DFT results

crystal  symmetry  case  theory  remark  result
RuSi  Pm-3m  Al on Ru's site  PBEsol on r²SCAN geometries  not checked against measurements; may not be converged with the cell's size  Al impurity formation energy, referenced to bulk Al and bulk Ru 2.96 eV
orthorhombic antipolar HfO2 (space group No. 61, Pbca) containing uncompensated oxygen vacancies on 3.12% of the O sublattice  -  sharing the in-plane lattice of the polar phase's (111) film at +2% biaxial strain, in the orientation where its own energy is lowest, Hf32O62 computational cell  r²SCAN+rVV10  -  effective coordination number (ECN) of Hf 6.6; mean bond length around Hf 2.144 Å; effective coordination number (ECN) of O 3.4; mean bond length around O 2.144 Å
Ni3Si  Pm-3m  Sc on Si's site  RPBE on r²SCAN geometries  not checked against measurements  Sc impurity formation energy, referenced to bulk Sc and bulk Si 0.54 eV
amorphous In-Ga-Zn oxide (In:Ga:Zn = 3:2:1)  -  O atom (bonded to 2 Ga and 1 Zn; 3.82 Å from the defect) at interstitial H (charge -1; as H on metal; nearest metals Zn at 1.7 Å, Zn at 1.8 Å, Ga at 3.1 Å, Zn at 3.1 Å and Ga at 3.2 Å)  r2SCAN  such values missed their lab check; a learned potential made the glass; usually not the lowest form at this charge  ¹⁷O quadrupole coupling C_Q (eQV_zz/h) 5.77 MHz; EFG asymmetry parameter η 0.64